K3Sr2PaO6 in C2/m by DFT-r2SCAN → ⟨V_Bader⟩(K) 19.9 Å³, ⟨V_Bader⟩(Sr) 17.3 Å³, ⟨V_Bader⟩(Pa) 16.1 Å³, ⟨V_Bader⟩(O) 17.3 Å³
PtSbS in P213 by DFT-r2SCAN → ⟨V_Bader⟩(Pt) 20.6 Å³, ⟨V_Bader⟩(Sb) 20.3 Å³, ⟨V_Bader⟩(S) 20.0 Å³
Ba4 I3 Rh1 in #13 by r2SCAN+rVV10 → ⟨V_Bader⟩(Ba) 32.0 Å³, ⟨V_Bader⟩(Rh) 44.5 Å³, ⟨V_Bader⟩(I) 54.4 Å³
Cr₂O₅ (dichromium pentoxide) in #59 by r2SCAN+U+rVV10 → ⟨V_Bader⟩(Cr) 7.0 Å³, ⟨V_Bader⟩(O) 14.4 Å³
C1 Pd1 Ti3 in #12 by DFT-r2SCAN → ⟨V_Bader⟩(Ti) 11.1 Å³, ⟨V_Bader⟩(Pd) 23.6 Å³, ⟨V_Bader⟩(C) 13.7 Å³
Co1 Cr2 P3 in #6 by DFT-r2SCAN → ⟨V_Bader⟩(Cr) 9.3 Å³, ⟨V_Bader⟩(Co) 9.9 Å³, ⟨V_Bader⟩(P) 15.2 Å³
Cr2 Te4 Zn1 in #227 by r2SCAN+rVV10 → ⟨V_Bader⟩(Zn) 17.2 Å³, ⟨V_Bader⟩(Cr) 12.1 Å³, ⟨V_Bader⟩(Te) 35.2 Å³
Mo1 Rh1 Ru1 W1 in #47 by DFT-r2SCAN → ⟨V_Bader⟩(W) 14.2 Å³, ⟨V_Bader⟩(Mo) 13.3 Å³, ⟨V_Bader⟩(Ru) 15.4 Å³, ⟨V_Bader⟩(Rh) 15.5 Å³
Hf3Ni2IrGa3 in P-62m by DFT-r2SCAN → ⟨V_Bader⟩(Hf) 13.7 Å³, ⟨V_Bader⟩(Ni) 17.2 Å³, ⟨V_Bader⟩(Ir) 21.3 Å³, ⟨V_Bader⟩(Ga) 15.1 Å³
CaLa2Sc in R-3m by DFT-r2SCAN → ⟨V_Bader⟩(Ca) 23.6 Å³, ⟨V_Bader⟩(La) 44.6 Å³, ⟨V_Bader⟩(Sc) 28.1 Å³
C₂H₈B₂F₆LiNO in #63 by r2SCAN+rVV10 → ⟨V_Bader⟩(Li) 2.9 Å³, ⟨V_Bader⟩(B) 1.1 Å³, ⟨V_Bader⟩(C) 9.1 Å³, ⟨V_Bader⟩(O) 16.1 Å³, ⟨V_Bader⟩(N) 9.1 Å³, ⟨V_Bader⟩(H) 5.2 Å³
Au1 Br8 Cs1 Hg2 in #2 by r2SCAN+rVV10 → ⟨V_Bader⟩(Cs) 40.8 Å³, ⟨V_Bader⟩(Hg) 25.9 Å³, ⟨V_Bader⟩(Au) 20.2 Å³, ⟨V_Bader⟩(Br) 36.8 Å³
Au3 Ba2 Ga1 Sn4 in #115 by DFT-r2SCAN → ⟨V_Bader⟩(Ba) 27.3 Å³, ⟨V_Bader⟩(Au) 28.5 Å³, ⟨V_Bader⟩(Ga) 21.8 Å³, ⟨V_Bader⟩(Sn) 25.5 Å³
Ni1 Pt1 Rh1 Sn1 in #216 by DFT-r2SCAN → ⟨V_Bader⟩(Ni) 11.0 Å³, ⟨V_Bader⟩(Rh) 16.1 Å³, ⟨V_Bader⟩(Pt) 18.5 Å³, ⟨V_Bader⟩(Sn) 13.9 Å³
ordered YIn₀.₈Al₀.₂ in #123 by DFT-r2SCAN → ⟨V_Bader⟩(Y) 18.4 Å³, ⟨V_Bader⟩(In) 33.9 Å³, ⟨V_Bader⟩(Al) 30.6 Å³
Cu1 Ni1 O4 Rh1 in #74 by r2SCAN+U → ⟨V_Bader⟩(Cu) 11.4 Å³, ⟨V_Bader⟩(Ni) 8.3 Å³, ⟨V_Bader⟩(Rh) 10.7 Å³, ⟨V_Bader⟩(O) 10.9 Å³